DFT results

Within DFT-HSE06, Sc$_{4}$RuCo$_{3}$ (space group No. 123) (remark: doubtful: it includes the strain energy of another functional's geometry) is found to have a formation energy of -0.35 eV/atom. Within MACE-MPA-0 (machine-learned potential), IrCo$_{5}$ (space group No. 189) is found to have an elastic constant C44 of 84.57 GPa, a Poisson's ratio (Hill average) of 0.291, a longitudinal speed of sound in a polycrystal of 5.482 km/s, a transverse speed of sound in a polycrystal of 2.974 km/s and an elastic Debye temperature of 436.6 K. Within r2SCAN+rVV10, Ge$_{2}$Ga$_{2}$Se$_{5}$ (space group No. 164) is found to have a density of states within about 0.2 eV of the Fermi level of 0.152 states/eV per atom. Within PET-OMat-S (machine-learned potential), Sc4SnSe3 (space group Cmmm) (remark: without LO-TO splitting) is found to have a highest zone-center phonon of 247 cm-1.